LAK on r²SCAN geometries gives an O atom (bonded to 4 In; 3.50 Å from the defect) at interstitial H (charge +1; as a hydroxyl; nearest metals Ga at 2.4 Å, In at 2.6 Å, Zn at 3.2 Å, Zn at 3.4 Å and Ga at 3.8 Å) in reduced-density amorphous InGaZnO4 (ρ = 5.24 g cm⁻³) (remark: such values missed their lab check; a learned potential made the glass; the structure isn't a minimum in HSE06) a quadrupole coupling C_Q of ¹⁷O of 1.27 MHz.